[DFT-r2SCAN] InTaS2 [R3m, no. 160]: heat of formation = -0.98 eV/atom